* KSnS<sub>2</sub> in C2/m: r²SCAN formation energy -0.84 eV/atom